Computed values

According to LDA, GeS in P6_3mc, #186 has an energy relative to the rocksalt structure of 192.1 meV/atom.